Computed values

Within DFT-HSE06, a La–Si defect pair (LaHf–SiHf) in monoclinic hafnium(IV) oxide (remark: the host may rearrange around La_Hf–Si_Hf(+2)) is found to have a metastable transition level ε(2+/+) measured from the VBM of 0.35 eV and a metastable transition level ε(2+/+) measured down from the CBM of 5.34 eV.